Compound, Space group, System, Method, Result
1T-CrS2, -, "double counting: fixed, bands: r2scan, kelvin: 600", r2SCAN+DMFT at 600 K with a fixed double counting, share of the density of states projected onto magnetic ions at the poorer gap edge in dynamical mean-field theory (0 if there is no gap or a wide band sets it) 0.00 %
C6ON4Se4, Cm, -, G0W0 with the Bethe-Salpeter equation (from r2SCAN), energy of the lowest-lying direct excitonic state at the G₀W₀+BSE level 1.34 eV; calculated excitonic binding energy entering the optical bandgap 0.72 eV; binding energy of the lowest-lying singlet exciton with one-shot GW energies 0.72 eV
ZrTcO4, "P-42_1m, tetragonal", -, HSE06, calculated energy gap 2.33 eV
ArSe2, "P6/mmm, hexagonal", -, r2SCAN+rVV10, calculated energy gap 0.00 eV
CaAg4O3, P-3m1, -, r2SCAN, E_form -0.83 eV per atom
YNbO3, P1, -, r2SCAN, density ρ 5.92 g/cm^3; energy above the convex hull of competing phases -24 meV/atom; cohesive energy per atom 7.12 eV per atom
K3Si3N5, "P-1, triclinic", -, HSE06, E_form -0.69 eV per atom
Cd5InSb2As3, "Cc, monoclinic", -, HSE06+D3, mean atomic volume 24.8 A^3/atom